DFT results

Task: estimate the rev-vdW-DF2 result for adsorbed Cl on the stepped (10$\bar{1}$5) face of Ru (1.0 chlorine atoms per square nanometre, energetically most favourable site).
Answer: largest shift in a host atom's position 0.06 angstrom and strain energy in the host matrix 0.05 eV

Q: What does rev-vdW-DF2 give for Rh(111) with O at the transition state for inward diffusion (14.2 O nm⁻² adsorbed layer with 8 atoms per cell, most weakly bound atom, between its lowest-energy site at depth 0 to 2.15 Å and that at depth 2.15 to 4.3 Å, other atoms of the layer left on the surface)?
A: The maximum host-atom displacement induced by all O atoms in the cell is 1.03 angstrom and the lattice distortion energy of the host per cell, induced by all O atoms together is 4.40 eV.